Computed values

With DFT (r2SCAN), we obtain for V_O defect in the interface region of a-HfO2 on a-In3GaZn2O8 (0.5 Å into the amorphous In3GaZn2O8 from interface 2, total charge +1, reaction: H in the O vacancy → the vacancy + H on a nearby anion) (remark: one path at one site in one model; may include a change elsewhere in the stack; not checked against measurements) an energy barrier from the initial state to the transition state of 1.39 eV.
Calculations on a surface Mo atom (bonded to 10 Mo, and to N and Si of the adsorbate; 0.1 Å above the adsorbate-free surface's top heavy atom) beside reacted SiMe2(NMe2)2 (split into C5H15N2Si (on Mo) and CH3 (on Mo)) on Mo(110) (clean surface) (surface concentration Γ = 0.89 nm⁻²) with RPBE ΔSCF on r²SCAN+rVV10 geometries (remark: its lab check passed, but had no case like this; other products may be lower) yield a Mo 3d5/2 binding energy (referenced to the Fermi level, calibrated to one measured line) of 227.81 eV and a Mo 3d5/2 CLS relative to the substrate component of -0.09 eV.
Calculations on the reaction CH3CH2CH2CH2* → CH3CH2CH2CH* + H* on N/Ti-terminated TiN(100) with rev-vdW-DF2 (remark: not checked against measurements) yield a reaction energy for separately adsorbed reactants and products of 1.34 eV.
With DFT (LDA), we obtain for Hf0.5Zr0.5O2:Ta,N (P21/c monoclinic) with 6.25% cation-site Ta and 3.12% anion-site N (stress-free, Hf15Zr15Ta2O62N2 SQS supercell, one configuration) a mean static relative permittivity at constant strain of 18.9, an ε_min^S (static, smallest principal value) of 15.5, an intermediate principal clamped static permittivity ε^S of 19.9 and a highest principal component of the static clamped-strain permittivity of 21.4.
Calculations on [Co(O2)(H2O)5]⁺ in aqueous solution (octahedral, quintet, ligand bound by 1 O; ligand, in any protonation state: peroxide) with B3LYP-D4/C-PCM with 12 explicit outer waters (remark: a ligand is largely a radical, so the oxidation state is only formal) yield a mean coordination bond length ⟨Co–O_lig⟩ of 2.106 angstrom, an average Co–O_w bond distance of 2.133 angstrom, a number of H-bonds donated to outer-shell waters of 8 and a number of HOH···solute hydrogen bonds from the outer waters of 2.
With a collision-limit estimate on CCSD(T)//PBE0-D3(BJ) with Lindemann falloff, we obtain for the gas-phase reaction CoCp(CO)2 → CoCp(CO) + CO (remark: not checked against measurements; a large T1 diagnostic; the products need a change of spin) a log10 of the upper-bound first-order rate constant (s⁻¹) at 300 °C under 100 Pa of N2 of 2.2.
Calculations on the gas-phase electron-impact dissociative ionization SnF3(OH) + e⁻ → OH⁺ + SnF3 + 2e⁻ with CCSD(T)//ωB97X-D3(BJ) (remark: not checked against measurements) yield a reaction threshold energy from thermochemistry at 0 K of 16.70 eV.
With DFT (r2SCAN), we obtain for a Ga atom (bonded to 5 O; to 4 O without the defect; 2.06 Å from the defect) at an O vacancy (charge 0; the missing O was bonded to 1 In and 2 Ga; nearest metals In at 1.6 Å, Ga at 1.7 Å, Ga at 2.1 Å, Ga at 3.5 Å and Ga at 3.7 Å) in non-crystalline In–Ga–Zn oxide with [In]:[Ga]:[Zn] = 1:2:1 (remark: not checked against measurements; a learned potential made the glass; with the core hole its sign may differ) an initial-state Ga 1s core-level shift (CLS) from the mean Ga binding energy in the defect-free film of -0.12 eV and an initial-state contribution to the Ga 1s binding energy shift, referenced to the same atom with no defect present of -0.23 eV.
Calculations on an O atom (in a molecule with no bond to the surface; bonded to C; one of 6 alike) of intact adsorbed dicobalt hexacarbonyl tert-butylacetylene on a-SiO2 with CH3 bonded to surface Si at 4.1 groups/nm² (surface concentration Γ = 0.69 nm⁻²) with r²SCAN on r²SCAN+rVV10 geometries (remark: one small patch, and a learned potential made the glass) yield a ground-state Bader charge of O of -1.14 e, a final-state Bader charge of O, including the core-hole charge of -0.69 e, an increase in the adsorbate's Bader electron population with the core hole (an overestimate of the charge transfer) of 0.03 and a full span of initial-state O 1s XPS shifts within the set of like atoms (highest − lowest) of 0.15 eV.
With optB88-vdW//rev-vdW-DF2, we obtain for Cl overlayer of adatoms on Al-terminated Al3Ta(110) (1.4 nm² surface supercell) (remark: not checked against measurements; the surface itself rearranges; may be far too high, as forms that rebuild the surface were set aside) a mean energy of formation per adsorbate from Cl2(g) at 12.9 per nm² of -1.79 eV.
Calculations on an O atom (neighbours Ga at 1.84 Å (which has 4 O), Zn at 1.94 Å (4 O), Ga at 1.97 Å (5 O)) in non-crystalline In–Ga–Zn oxide with [In]:[Ga]:[Zn] = 2:2:1 (quenched sample no. 2, free of defects, convolved with a 1 eV broadening function, energies calibrated on the observed peak of ZnO) with LAK with a full core hole on r²SCAN geometries (remark: not checked against measurements; a learned potential made the glass) yield an O K-edge XANES peak height (absolute cross section, peak 1 of 3) of 1.15 Mb, an O K-edge XAS peak cross-section (peak 2 of 3) of 0.90 Mb and an O K-edge NEXAFS cross section at the 3rd of 3 maxima of 0.68 Mb.
Calculations on an isolated pair of neutral Ca and W atoms (lowest electronic state found, relative to the separate atoms) with scalar-relativistic r²SCAN (remark: not checked against measurements; lacks spin-orbit coupling, which matters here) yield a potential energy of interaction with the atoms 1.6 Å apart of 9.078 eV, a potential energy of interaction with the atoms 1.8 Å apart of 3.502 eV, a potential energy of interaction with the atoms 2 Å apart of 1.364 eV, a potential energy of interaction with the atoms 2.2 Å apart of 0.272 eV, a potential energy of interaction with the atoms 2.4 Å apart of -0.294 eV and a potential energy of interaction with the atoms 2.6 Å apart of -0.863 eV.
Calculations on a shorted Hf0.5Zr0.5O2 FeCAP (Pca21 phase, (001) orientation) with TiN(110) on both sides (8 cation monolayers, chemically ordered, rocksalt TiN epitaxially strained to the ferroelectric, atomically sharp interfaces, monodomain, P referenced to the Fm-3m fluorite phase) with r²SCAN+rVV10 (remark: this method missed its lab check; includes any change in the interface's bonding) yield a change in the interfacial barrier E_C − E_F on ferroelectric switching (P away from minus toward the electrode) of 1.13 eV, a Φ_n(P away from electrode) − Φ_n(P toward electrode), scaled to a thick film of 1.67 eV and an effective interfacial screening length of 0.135 angstrom.
Calculations on the (9 9 -1)-oriented surface of Cu [#225] (non-reconstructed, misoriented from the (110) plane) with r²SCAN+rVV10 on rescaled PBEsol geometries (remark: not checked against measurements) yield a surface energy γ of 2.09 J/m2.
With a collision-limit estimate on ωB97M-V//PBE0-D3(BJ), we obtain for the gas-phase reaction SnMe(NMe2)3 → Sn(NMe2)3 + Me (remark: not checked against measurements) a log10 of the upper limit to the high-pressure-limit rate constant (s⁻¹) at 200 °C of -11.6, a log10 of the upper limit to the high-pressure-limit rate constant (s⁻¹) at 300 °C of -6.4 and a log10 of the upper limit to the high-pressure-limit rate constant (s⁻¹) at 400 °C of -2.7.
Calculations on an O vacancy with added NH near the interface of amorphous Al2O3 on amorphous InGaZnO4 (within non-crystalline Al2O3, 0.4 Å from interface no. 2) with HISS (remark: one site in one model; includes a wider rearrangement of the stack; an unsure charge correction; a lower structure may be missing; the passivant doesn't stay bonded at the defect; not checked against measurements) yield a passivation reaction energy (exothermic negative), chemical potentials from N2 and H2 molecules, Fermi level at midgap of amorphous InGaZnO4 of 0.19 eV and an E_pass for NH3 passivation with H2 evolution, negative if exothermic, E_F = midgap of amorphous InGaZnO4 of 1.41 eV.